First-principles data

PBEsol run on BiSb5Se3Te6, free-standing 2D crystal, +0.75% uniaxial strain along a shortest lattice vector finished: me* = 0.09 m_0
LDA run on monoclinic Tl3AsSe2S (Cm, monoclinic), +1.6% uniaxial strain along [001] (remark: doubtful: the gap is so narrow that the bands may be inverted) finished: me* = 0.31 m_0
PBE run on tetragonal LaScO3 (I4/mcm, tetragonal) finished: me* = 0.89 m_0
WC run on tetragonal CdP2 (I4122, tetragonal) finished: me* = 0.33 m_0
PBE run on orthorhombic Sr2TiSnO6 (Pmm2, orthorhombic) (remark: doubtful) finished: me* = 1.59 m_0
mBJ run on tetragonal Pb3HfSn2O9 (P4/mmm, tetragonal) finished: me* = 0.42 m_0
PBEsol run on hexagonal LiNa2CuSe2 (P-6m2, hexagonal) (remark: doubtful: the gap is so narrow that the bands may be inverted) finished: me* = 0.06 m_0
WC run on rhombohedral YSc2In2N5 (R3m, rhombohedral), -1.5% biaxial strain in the (0001) plane finished: me* = 0.52 m_0
r2SCAN run on M'-LuTaO4 finished: me* = 2.03 m_0
PBE+U run on rhombohedral Bi2ScAlO6 (R3, rhombohedral) finished: me* = 0.55 m_0
LDA+SOC run on rhombohedral CaCl2 (R-3m, rhombohedral) finished: me* = 0.89 m_0
r²SCAN+D3(BJ) run on orthorhombic SiSe2 (Ibam, orthorhombic), +0.5% biaxial strain in the (100) plane finished: me* = 0.68 m_0
rev-vdW-DF2 run on hexagonal WMoTe4 (P-6m2, hexagonal), -2.25% biaxial strain in the (0001) plane finished: me* = 0.40 m_0
PW91 run on monoclinic Y3Sc2InN6 (P2/m, monoclinic), +0.75% uniaxial strain along [100] finished: me* = 0.26 m_0
PBEsol run on orthorhombic HfTi3O8 (C222, orthorhombic) finished: me* = 0.66 m_0
r²SCAN+D4 run on rhombohedral Cd5S4Se (R3m, rhombohedral) finished: me* = 0.14 m_0